Computed values

We ran DFT-LDA on Ca₂Sc₂O₅ (C2/m) (remark: doubtful) and found that its reciprocal of the direction-averaged inverse hole effective mass is 1.432 m_0.
We ran mTASK on Ca₂CdTe₃ (Immm) (in the Ca₂MgTe₃ lattice) and found that its reciprocal of the direction-averaged inverse hole effective mass is 0.435 m_0.
We ran rVV10 on C₁₀H₁₁NTe (P-1) (under an applied pressure of 2 GPa) (remark: doubtful: the cell isn't fully relaxed) and found that its reciprocal of the direction-averaged inverse hole effective mass is 1.962 m_0.
We ran DFT-LDA on Pb₂ZrO₂Se₂ (I4/mmm) and found that its reciprocal of the direction-averaged inverse hole effective mass is 0.259 m_0, its GH is 50.51 GPa, its aggregate Young's modulus Y (VRH) is 129.6 GPa, its stiffness matrix element C11 is 228.7 GPa and its stiffness matrix element C12 is 98.28 GPa.
We ran rVV10 on CH₆BF₄N₃ (R3m) (under an applied pressure of 1 GPa) and found that its reciprocal of the direction-averaged inverse hole effective mass is 3.253 m_0.
When BeMg2Zn2SeTe4 (Cm) is calculated with r2SCAN meta-GGA, the reciprocal of the direction-averaged inverse hole effective mass is 0.394 m_0.
We ran r²SCAN+rVV10 on ordered HfSe₀.₅Te₀.₂₅S₁.₂₅ (Cm) and found that its reciprocal of the direction-averaged inverse hole effective mass is 0.314 m_0, its GH is 23.26 GPa, its aggregate Young's modulus Y (VRH) is 56.55 GPa and its Poisson's ratio (Voigt–Reuss–Hill average) is 0.216.
We ran rev-vdW-DF2 on Hf₂Sn₃S₄Se₆ (P3m1) (ε_biax = +1.5% in the (0001) plane) and found that its reciprocal of the direction-averaged inverse hole effective mass is 0.293 m_0, its strain energy per atom is 4.347 meV/atom and its average in-plane stress (tensile positive) is 1.897 GPa.